orthorhombic Lu2O6W (space group P2_12_12_1, no. 19), Lu_i by HSE06 (remark: further charges may be stable) => (2+/3+) level relative to the valence band maximum 3.56 eV, (2+/3+) level's depth below the conduction band minimum 1.41 eV, (+/2+) level relative to the valence band maximum 3.92 eV, (+/2+) level's depth below the conduction band minimum 1.05 eV